Formula & Space group & System & Functional & Remark & Result \\
\hline
(001) superlattice composed of the perovskites SrTiO$_{3}$ and BaTiO$_{3}$ & - & 2 and 2 cation planes in turn, stress-free, space group Cm, pseudocubic axes a ≤ b, single domain at 0 K and fixed strain & DFT-PBEsol & the same calculation in r2SCAN+rVV10 missed its lab check; functionals disagree over twofold along one direction; the cell is polar, so this may be a frozen ferroelectric's response; its symmetry isn't settled; omits the quantum motion that keeps real SrTiO3 non-polar & lowest principal static k-value 58.5; middle eigenvalue of the static dielectric tensor 116; largest principal static dielectric constant 142 \\
reaction Si3H8* + Cl* → SiH3SiH2SiH2* + HCl* on Mo/Si-terminated tetragonal MoSi2(110) & - & - & rev-vdW-DF2 & not checked against measurements; an adsorbate has partly split; a bond is so stretched that an adsorbate may be little more than its pieces & ΔE of reaction with adsorbates at infinite separation 1.03 eV \\
bare amorphous HfO2 & - & etch step *HfBr + HBr(g) → *HfBr-Br + H (on 1 O) (HBr splitting its H-Br bond; once the site has reacted with 1 HBr), 1.19 nm² cell & transition-state theory on r2SCAN+rVV10 & not checked against measurements; a barrierless path may exist; a lower path may exist; one patch of a glass that a learned potential made & log10 of the reaction rate per free site (s⁻¹) from the gas at 1 Torr and 250 °C 0.6; log10 of the reaction rate per free site (s⁻¹) from the gas at 1 Torr and 600 °C 1.1; log10 k (k in s⁻¹) at 25 °C, starting from the adsorbed state -1.3; log10 k (k in s⁻¹) at 250 °C, starting from the adsorbed state 4.2; log10 k (k in s⁻¹) at 600 °C, starting from the adsorbed state 7.1 \\
pristine (0001) facet of α-phase Al$_{2}$O$_{3}$ & - & surface Al atom (bonded to 3 O, and to Br of the adsorbate; 0.5 Å above the adsorbate-free surface's top heavy atom) beside reacted HBr (split into Br (on Al) and H (on O)), adsorption density 0.73 nm⁻² & r2SCAN ΔSCF on r2SCAN+rVV10 geometries & its lab check passed, but had no case like this; its calibration, in a metal, may not carry over; other products may be lower & E$_{B}$(Al 2p3/2) (adsorbate-free surface E$_{vac}$ = 0, calibrated to one experimental line) 78.70 eV \\
NbSi$_{2}$ & P6$_{2}$22, No. 180 & freestanding nanowire (growth direction [0001], diameter 0.65 nm), 15 atoms/cell, cell formula Nb$_{5}$Si$_{10}$, 300 K, I ∥ wire axis & RPBE on rescaled r2SCAN geometries & not checked against measurements; partly reconstructed from the ideal cut & ballistic Landauer conductance at μ − E$_{F}$ = -0.2 eV 2.71 G₀; ballistic Landauer conductance at μ − E$_{F}$ = -0.1 eV 2.96 G₀; ballistic Landauer conductance at μ − E$_{F}$ = +0.1 eV 2.81 G₀; ballistic Landauer conductance at μ − E$_{F}$ = +0.2 eV 2.16 G₀ \\
ordinary near-interface As–As bond in Al$_{2}$O$_{3}$/In$_{0.5}$Ga$_{0.5}$As(001) (As-terminated substrate) & - & 1.2 Å into the In0.5Ga0.5As from interface 1, the upper As-terminated (001) face of In0.5Ga0.5As against Al2O3, total charge 0, reaction: among the atoms of As-As + H2, a step that breaks As-As and H-H and forms As-H and As-H & HISS & one path at one site in one model; not checked against measurements & energy change from the isolated neutral site and gaseous H$_{2}$ to the initial state 0.18 eV; final-state energy relative to the isolated neutral site and gas-phase H$_{2}$ 0.51 eV \\
amorphous In-Ga-Zn oxide (In:Ga:Zn = 1:3:6) & - & O atom (neighbours Ga at 1.79 Å (which has 4 O), Zn at 1.89 Å (4 O), Zn at 1.92 Å (3 O); 2.54 Å from the defect) at interstitial H (charge -1; as H on metal; nearest metals Zn at 1.7 Å, Zn at 1.7 Å, Ga at 2.6 Å, Zn at 2.7 Å and Ga at 3.0 Å) & HSE06 on r2SCAN geometries & such values missed their lab check; a learned potential made the glass; usually not the lowest form at this charge & oxygen-17 quadrupolar coupling C_Q 3.97 MHz; η (EFG) 0.69 \\
TiN(100) (clean surface) & - & reaction [C6H18NSi2]* + MoO2Cl2 → Cl* + [C6H18NSi2]MoO2Cl* at a full inhibitor layer of hexamethyldisilazane (bound by SiMe3(NHSiMe3) → Si2C6H18N* + ½ H2; 1.7 per nm²), lateral cell area: 1.78 nm² & r2SCAN+rVV10 & not checked against measurements; a lower path may exist; its electronic state is in doubt; the top may be a constrained point on the way into the layer & saddle-point energy relative to the isolated reactants -0.54 eV \\
bare Si(001)-(2×1) surface with rebonded SB steps & - & reaction SiH3CH3(g) → SiH2CH3* + H* (dissociative adsorption) at the two atoms of the upper terrace's last dimer (bare Si and bare Si), 4.73 nm² slab cell & RPBE//r2SCAN+rVV10 & not checked against measurements; a structure isn't fully relaxed; the steps were kept buckled, though a level form with spins is lower in some methods & E$_{ads}$ of the unreacted molecule (negative = bound) 0.04 eV \\
YF3(010) & - & reaction YH2* + F* + H2(g) → YH3* + HF(g) at a top Y atom (originally bonded to 8 F), 1.66 nm² cell & r2SCAN+rVV10 & not checked against measurements & reaction energy ΔE for taking up the ligand 2.46 eV \\
bixbyite In2O3 & Ia-3 & Ca on In's site, C2-symmetric In site, charge -1, no free-carrier scattering, 1e20 defects/cm³ & r2SCAN + T-matrix and Boltzmann transport & this method missed its lab check on dopants that give free carriers; the defect's scattering is probably a little low & mean defect scattering rate of 0.5 THz phonons 0.010 ns⁻¹; mean defect scattering rate of 1 THz phonons 0.15 ns⁻¹; mean defect scattering rate of 1.5 THz phonons 0.69 ns⁻¹; mean defect scattering rate of 2 THz phonons 2.1 ns⁻¹; mean defect scattering rate of 3 THz phonons 7.7 ns⁻¹; mean defect scattering rate of 4 THz phonons 30 ns⁻¹ \\
interstitial fluorine in amorphous indium gallium oxide (In:Ga = 3:1) & - & mean over 4 sites with 2 In around the defect's anion, Fermi level at the conduction band minimum, against ½F2 & DFT-HSE06 & a learned potential made the glass; not checked against measurements & energy of formation for charge state -1 -2.79 eV \\
W segregant at the Ti-terminated Mo(110)/TiN(111) coincidence interface & - & A = 0.98 nm² per solute, coincidence lattice of 14:13 surface meshes, azimuthal rotation 0.8°, TiN strained by 0.2% and -2.7% & DFT-PBEsol & the same calculation in r2SCAN missed its lab check; an idealized interface, with no sites tried inside the TiN & Rice-Wang change in work of separation per solute atom, solute on the TiN fracture surface (negative if embrittling) 2.93 eV \\
gaseous GaCl(OEt) & - & name: chloro(ethoxo)gallium & ωB97X-D3(BJ) & - & ZPE 1.944 eV \\
Si (Fd-3m) with N on 3.12% of the Si sites (1.5×10²¹ cm⁻³) & - & periodic array of neutral dopants, at the undoped r2SCAN lattice, site symmetry 3m & DFT-r2SCAN & not checked against measurements; another form is close in energy, and other methods may prefer it & average first-shell distance around nitrogen 2.164 Å; minimum nearest-neighbor bond length d$_{min}$ of N 1.859 Å; maximum nearest-neighbour distance of N 3.081 Å; displacement of the N atom from its ideal lattice site 0.55 Å; total magnetization per dopant atom 1 Bohr magnetons; average distance from the original host atom to its nearest neighbors before substitution 2.357 Å \\
clean IrO$_{2}$(110) slab & - & etch step NF3(g) → F (on 1 Ir) + NF2 (on 1 Ir) (NF3 breaking its N-F bond), lateral cell area of 1.20 nm² & r2SCAN+rVV10 & a structure isn't fully relaxed & zero-point correction to ΔE$_{r}$, infinitely separated reactants to product 0.03 eV \\
O$_{3}$* → O$_{2}$* + O* on Rh(111) & - & - & r2SCAN+rVV10//rev-vdW-DF2 & the same calculation in rev-vdW-DF2 missed its lab check; it probably has a faster way to split; no saddle, as the path falls straight to the products; the slab's lower magnetic state isn't used; a reactant or product has no intact minimum & E$_{max}$ of the proposed path vs. gas-phase reactant -3.18 eV \\
bare W(110) slab & - & reaction HfCp(NMe2)3 → C11H22HfN3* + H* (by C-H scission; HfCp(NMe2)3 = (cyclopentadienyl)tris(dimethylamido)hafnium) at a full inhibitor layer of benzotriazole (bound by benzotriazole → C6H5N3*; 2.0 per nm²), less one molecule per cell,, 1.48 nm² supercell, gas pressure 10 Pa & transition-state theory on rev-vdW-DF2//r2SCAN+rVV10 & not checked against measurements; assumes that the H is carried off; with estimated vibrations & log10(net TOF / s⁻¹) at 150 °C, without competing reactions 0.7; log10(net TOF / s⁻¹) at 250 °C, without competing reactions 2.9; log10(net TOF / s⁻¹) at 350 °C, without competing reactions 1.9 \\
NbI$_{5}$ + SiH$_{3}$ → NbI$_{4}$ + SiH$_{3}$I (abstraction, gas phase) & - & - & ωB97X-D3(BJ) & - & ΔS$_{rxn}$ at 298 K and 1 bar 13.7 J/(mol K); vibrational zero-point term in Δ$_{r}$H 9.4 kJ mol⁻¹ \\
strained Si$_{0.75}$Ge$_{0.25}$(001)-(2×1):H, lattice-matched in plane to Si (−1.0%), with the reaction site excluded from the H coverage & - & reaction Si2H6(g) → SiH3* + SiH3* (dissociative adsorption) at the two atoms of one dimer (bare Si and bare Si), 2.36 nm² slab cell & r2SCAN+rVV10 & not checked against measurements; one random arrangement of the alloy & E$_{ads}$ of the unreacted molecule (negative = bound) -0.45 eV; reaction energy from separated reactants to product -2.65 eV \\
the product complex of the gas-phase protolysis Ir(acac)(cod) + CH3OH → Ir(CH3O)(cod) + Hacac & - & singlet; Hacac: acetylacetone (enol), acac: acetylacetonate, cod: 1,5-cyclooctadiene & ωB97X-D3(BJ) & - & H–O distance (bond formed in the reaction) 0.99 Å; Mayer bond order for the hydrogen–oxygen bond established in the course of the reaction 0.91 \\
dissociative (e,2e) ionization of gas-phase Zn(SH)$_{2}$ to SH⁺ and neutral Zn(SH) & - & - & PBE0-D3(BJ)//ωB97X-D3(BJ) & not checked against measurements & 0 K thermochemical threshold energy 13.87 eV \\
N_O in amorphous In-Ga-Zn-O (In:Ga:Zn = 5:1:6) & - & originally fourfold-coordinated O site, 2.03 Å to In, 2.05 Å to Zn, 2.09 Å to In, 2.44 Å to Zn, Fermi level at the bottom of the conduction band, ½N$_{2}$ and ½O$_{2}$ as references & DFT-HSE06 & a learned potential made the glass; not checked against measurements, and a related check on crystals missed; a single hole may be bound too weakly; one site in one model & energy of formation for charge state 0 4.89 eV \\
a-InGaZnO$_{4}$ at a low density of 5.24 g/cm³ & - & Ga atom (with a share of the trapped electrons; neighbours O at 1.86, 1.87 and 1.92 Å; nearest metal Ga at 2.44 Å; 1.45 Å from the defect) at an O vacancy (charge 0; the missing O was bonded to 2 Ga and 1 Zn; nearest metals Ga at 1.5 Å, Ga at 1.6 Å, Zn at 1.9 Å, Zn at 3.1 Å and Ga at 3.7 Å) & LAK on r2SCAN geometries & such values missed their lab check; a learned potential made the glass & ⁷¹Ga quadrupolar coupling constant C_Q 18.5 MHz; η (EFG) 0.75 \\
Ag-doped Cu Σ5 (310)[001] symmetric tilt grain boundary (fcc) & - & areal solute density 1/0.81 nm⁻² & RPBE & only its sign in r2SCAN was checked against measurements & change in ideal work of separation per segregant atom, Rice-Wang thermodynamic model, segregant at its most favourable site on either fracture surface (negative if embrittling) -0.10 eV \\
H/RuAl(110) adlayer system with atomic H on the mixed Al/Ru termination & - & simulation cell of 1.01 nm² in the surface plane & r2SCAN+rVV10//rev-vdW-DF2 & not checked against measurements; the slab's lower magnetic state isn't used & mean energy of formation per adsorbate from H$_{2}$(g) at 1.0 per nm² -0.80 eV; mean energy of formation per adsorbate from H$_{2}$(g) at 3.9 per nm² -0.84 eV; mean energy of formation per adsorbate from H$_{2}$(g) at 7.9 per nm² -0.85 eV; mean energy of formation per adsorbate from H$_{2}$(g) at 9.9 per nm² -0.77 eV; mean energy of formation per adsorbate from H$_{2}$(g) at 11.8 per nm² -0.72 eV; mean energy of formation per adsorbate from H$_{2}$(g) at 13.8 per nm² -0.69 eV \\
α-Co & - & $\mathrm{Sn_{Co}}$ & DFT-PBEsol & the same calculation in RPBE missed its lab check & lowest eigenvalue of the elastic dipole tensor (positive for lattice expansion) 11.8 eV; second-largest principal component of the elastic dipole tensor (positive if the defect expands the lattice) 11.8 eV; largest eigenvalue of the defect force-dipole tensor (positive when the defect expands the lattice) 13.2 eV \\
a 2-atom Au cluster on α-cristobalite SiO2(101) with 4.9 F per nm² & - & lowest form found, unreacted with the surface & HSE06+D3(BJ)//r2SCAN+rVV10 & the same calculation in r2SCAN+rVV10 missed its lab check & energy gain per atom on clustering of isolated adatoms (positive if clustering is favorable) 1.10 eV; dissociation energy for loss of one atom as an isolated adatom 2.20 eV; E$_{bind}$ per atom, free-atom reference (positive = stable) 1.35 eV \\
gaseous WCp & - & name: (cyclopentadienyl)tungsten & r2SCAN-D4//ωB97X-D3(BJ) & the doublet is spin-contaminated, so the true gap may differ much; a ground state's spin is unsure; a structure keeps a stray imaginary mode & E$_{elec}$(S = 1/2) − E$_{elec}$(S = 3/2) 0.33 eV \\
dissociative ionization of gaseous TaO$_{2}$Cl into TaO$_{2}$ + Cl⁺ + 2 e⁻ by electron impact & - & - & PBE0-D3(BJ)//ωB97X-D3(BJ) & not checked against measurements & 0 K thermochemical threshold energy 17.48 eV \\
the reaction CH3CO* → CH2CO* + H* on Ru(10-15) & - & - & harmonic transition-state theory on RPBE//rev-vdW-DF2 & - & log10 of the forward rate coefficient in s⁻¹ at 200 °C 6.3; log10 of the forward rate coefficient in s⁻¹ at 300 °C 7.4; log10 of the forward rate coefficient in s⁻¹ at 400 °C 8.1; log10 of the reverse reaction rate per site in s⁻¹ at unit coverages and 300 °C 7.2 \\
free pair of neutral rhodium and cadmium atoms & - & pair energy minus the sum of the isolated-atom energies, lowest state found & scalar-relativistic LDA & not checked against measurements & potential energy of interaction with the atoms 1.4 Å apart 39.17 eV; potential energy of interaction with the atoms 1.5 Å apart 24.71 eV; potential energy of interaction with the atoms 1.6 Å apart 15.19 eV; potential energy of interaction with the atoms 1.8 Å apart 4.877 eV; potential energy of interaction with the atoms 2 Å apart 0.541 eV; potential energy of interaction with the atoms 2.2 Å apart -1.220 eV \\